Computed values

Within HSE, a thin film exposing the (101) face of Zr2Ge (thickness ≈ 10 Å, Si substituted for the outermost Ge) (remark: doubtful: this k-mesh is coarse for a metal) is found to have a workfunction of 3.31 eV.
Ti substituting for Zr in Mg3ZrCu4 (R-3m) (1 in 4) was studied in r²SCAN, where its substitution energy E_sub equals 0.26 eV.
Ni5AsSe2 (Fmmm) was studied in r²SCAN+D3(BJ), where its density of states within about 0.4 eV of the Fermi energy equals 0.704 states/eV per atom.
Mg3Y3CuSi2 (P-62m) was studied in r²SCAN+SOC, where its density of states within about 0.4 eV of the Fermi energy equals 0.328 states/eV per atom.
ordered Bi2Se0.5Te2.5 (P2/m) was studied in r²SCAN+D3(BJ), where its average volume per atom equals 34.0 Å^3/atom.
Within DD-RSH-CAM, AgLuCs2Br6 (Fm-3m) is found to have a calculated maximum bandgap in the neighbourhood of the Fermi energy of 5.651 eV and a calculated E_gap (HOMO-LUMO) of 5.651 eV.
InGeO3 (P-31m) was studied in r²SCANh, where its calculated maximum bandgap in the neighbourhood of the Fermi energy equals 2.621 eV and its calculated E_gap (HOMO-LUMO) equals 2.621 eV.
A thin film exposing the (11-20) face of PtBa2 (thickness ≈ 9 Å, Co substituted for the outermost Pt) was studied in HSE, where its workfunction equals 2.14 eV.
Sn_{Al} in Al2O3 (Pbcn) (1-in-16 replacement) was studied in HSE, where its calculated maximum bandgap in the neighbourhood of the Fermi energy equals 4.179 eV, its calculated E_gap (HOMO-LUMO) equals 1.083 eV, its total spin magnetic moment of the cell equals 1 μB and its largest local spin magnetic moment μ_spin equals 0.227 μB. In the lab, undoped Al2O3 (phase not stated) shows a band gap of 8.8 eV.
Neutral V_{F} (next to 1 Cr) in GaCrAg2F8 (Cmmm) (supercell of 24 atoms) was studied in vdW-DF-cx, where its total spin magnetic moment of the cell equals 7 μB and its largest local spin magnetic moment μ_spin equals 3.562 μB.
Within vdW-DF, ordered Cs2MgSn0.5Si0.5 (Amm2) (remark: doubtful: the gap is so narrow that the bands may be inverted) is found to have a CBM effective mass of 0.14 m₀.
Pb_{Sr} in Ag2SrS2 (P-3m1) (1-in-9 replacement) was studied in WC (remark: doubtful: it includes the strain energy of another functional's geometry), where its substitution energy E_sub equals 3.51 eV.
Sn2Pb3S3Se2 (I4mm) was studied in GGA-PBEsol, where its ΔEf equals -0.50 eV atom⁻¹.
Within LAK, ordered BaN3Br0.5Cl0.5 (Pm) (remark: doubtful: it includes the strain energy of another functional's geometry) is found to have a ΔEf of -1.10 eV atom⁻¹.
Within MACE-MPA-0 (machine-learned potential), Y8O5N (C222) is found to have an average volume per atom of 16.6 Å^3/atom.
Within r²SCAN, Ru7Ti3Ta2 (P3m1) is found to have a calculated bandgap energy of 0.00 eV.